r2SCAN meta-GGA run on PdTe2, free-standing 2D crystal, in-plane εxx = εyy = +2% finished: electron effective mass = 0.53 mₑ
DFT (PBEsol) run on AgBiPCl, free-standing 2D crystal, in-plane εxx = εyy = +2% (remark: doubtful: the gap is so narrow that the bands may be inverted) finished: electron effective mass = 0.17 mₑ
GFN1-xTB (tight binding) run on trigonal SnSi5C6 (space group P3m1), (0001) plane strained biaxially by -3% finished: electron effective mass = 0.96 mₑ
DFT-LDA run on Tl2InI3 (space group Cmmm), at 1.5 GPa (remark: doubtful: the gap is so narrow that the bands may be inverted) finished: electron effective mass = 0.24 mₑ
DFT-LDA run on hexagonal ordered W0.5Mo0.5O2 (space group P-6m2) finished: electron effective mass = 0.64 mₑ
DFT (PBEsol) run on orthorhombic ordered Hf0.25Zr0.75O2 (space group Pmm2), (100) plane strained biaxially by +2% finished: electron effective mass = 0.83 mₑ
DFT (PBEsol) run on In3GaO6 (space group R3), +2.4% biaxial strain in the (11-20) plane, other dimensions held finished: electron effective mass = 0.14 mₑ
rev-vdW-DF2 run on trigonal ScGe2SbTe5 (space group P3m1), +1% biaxial strain parallel to (10-10), zero out-of-plane strain finished: electron effective mass = 0.22 mₑ